First-principles data

| crystal | symmetry | case | functional | remark | result |
|---|---|---|---|---|---|
| YScN2 | R3m | neutral Sc vacancy (site 2 of 4), 48-atom cell, from the pure elements | DFT-r2SCAN | - | defect formation energy 10.04 eV |
| MgZn₂S₂Te (100) | Imm2 | 6.0 Å thick film | DFT-HSE06 | - | mean distance to the nearest neighbour 2.383 Å; distance between the film's outermost nuclei 4.777 Å; shortest distance between two atoms 2.308 Å |
| Ni₃B | Cmcm | Co replacing Ni (14-fold site), site fraction 1/18 | DFT (LDA) | doubtful: it includes the strain energy of another functional's geometry | substitution energy 0.47 eV |
| Ti₃Nb₂W₂N₇ | P3m1 | Hf replacing W (site 2 of 2), doped with 25% hafnium | DFT-PBEsol | - | density of states within about 0.4 eV of the Fermi level 0.439 states/eV per atom |